First-principles data

Crystal & Symmetry & System & Theory & Result \\
\hline
BaPbRu2O6 & P4/nbm & - & LAK & density of states within about 0.4 eV of the Fermi level 0.296 states/eV per atom; spin polarisation near the Fermi level -65.82 %; largest spin moment on one atom 1.420 μB \\
IrRu & P4/mmm, no. 123 & +0.75% shear strain between [001] and [110] & revPBE & lowest optical phonon at the zone centre (negative if imaginary) 135.6 cm⁻¹ \\
ZnSiP$_{2}$ & P3m1, no. 156 & - & PET-OMat-S (machine-learned potential) & lowest optical phonon at the zone centre (negative if imaginary) 84.33 cm⁻¹ \\
LaP$_{3}$O$_{8}$ & Cm, no. 8 & - & HSE06@PBE & calculated band gap 6.74 eV \\